Simulation summary

MACE-MPA-0 (machine-learned potential) gives LaB2O4Br in P-1 a shear modulus (Hill average) of 33.37 GPa, a Young's modulus (Hill average) of 85.69 GPa, a highest zone-centre vibration of the computed cell of 1406 cm⁻¹, a Poisson's ratio (Hill average) of 0.284, a longitudinal speed of sound in a polycrystal of 5.041 km/s and a transverse speed of sound in a polycrystal of 2.770 km/s. SevenNet-l3i5+D3(BJ) (machine-learned potential) predicts that monoclinic In<sub>5</sub>GaAs<sub>6</sub> in No. 8 has a shear modulus (Hill average) of 22.21 GPa, a Young's modulus (Hill average) of 58.82 GPa, a Poisson's ratio (Hill average) of 0.324, a Vickers hardness (empirical estimate) of 3.354 GPa, a longitudinal speed of sound in a polycrystal of 3.947 km/s and a transverse speed of sound in a polycrystal of 2.014 km/s. PET-OMAD-S+D3(BJ) (machine-learned potential) predicts that cubic ordered Al<sub>0.25</sub>Ga<sub>0.75</sub>P in No. 215 has a shear modulus (Hill average) of 44.60 GPa, a Young's modulus (Hill average) of 113.9 GPa, an elastic constant C11 of 124.2 GPa, an elastic constant C12 of 65.28 GPa and an elastic constant C44 of 58.87 GPa. SevenNet-l3i5 (machine-learned potential) gives tetragonal ordered Mg<sub>0.5</sub>Zn<sub>0.5</sub>F<sub>2</sub> in No. 109 a shear modulus (Hill average) of 41.04 GPa, a Young's modulus (Hill average) of 107.5 GPa, a highest zone-centre vibration of the computed cell of 488.4 cm⁻¹, an energy of mixing from MgF2 and ZnF2 in the P42/mnm structure of 2.246 meV/atom, a Poisson's ratio (Hill average) of 0.310 and a longitudinal speed of sound in a polycrystal of 6.184 km/s. PET-MAD-S 1.6 (machine-learned potential) predicts that trigonal GaAlNP in No. 156 has a shear modulus (Hill average) of 59.29 GPa, a Young's modulus (Hill average) of 150.8 GPa, an elastic constant C11 of 176.3 GPa, an elastic constant C12 of 62.80 GPa, an elastic constant C13 of 65.68 GPa and an elastic constant C33 of 264.1 GPa. PET-MAD-S 1.6 (machine-learned potential) predicts that monoclinic Pb<sub>6</sub>S<sub>3</sub>Se<sub>2</sub>Te in No. 12 has a shear modulus (Hill average) of 22.21 GPa, a Young's modulus (Hill average) of 55.60 GPa, a Poisson's ratio (Hill average) of 0.251, a longitudinal speed of sound in a polycrystal of 2.951 km/s, a transverse speed of sound in a polycrystal of 1.700 km/s and an elastic Debye temperature of 182.4 K. MACE-MPA-0 (machine-learned potential) gives tetragonal Sc<sub>2</sub>PdPtSb<sub>2</sub> in No. 115 a shear modulus (Hill average) of 43.19 GPa, a Young's modulus (Hill average) of 113.8 GPa, an energy of mixing from ScPdSb and ScPtSb in the F-43m structure of 2.042 meV/atom, a Poisson's ratio (Hill average) of 0.318, a longitudinal speed of sound in a polycrystal of 4.454 km/s and a transverse speed of sound in a polycrystal of 2.303 km/s. PET-OMat-S (machine-learned potential) gives orthorhombic Pt<sub>3</sub>Si<sub>2</sub> in No. 63 a shear modulus (Hill average) of 71.08 GPa, a Young's modulus (Hill average) of 190.9 GPa, a highest zone-centre vibration of the computed cell of 375.2 cm⁻¹, a Poisson's ratio (Hill average) of 0.343, a longitudinal speed of sound in a polycrystal of 4.613 km/s and a transverse speed of sound in a polycrystal of 2.254 km/s.